With DFT-LDA, we obtain for CrTiNbN3 (I4mm) (remark: not the ground state) a calculated energy gap of 0.00 eV.
Calculations on Hf3Pt2NiAl3 (P-62m) (ε_[0001] = +2.4%, uniaxial) with MS-PBEl yield a calculated energy gap of 0.00 eV.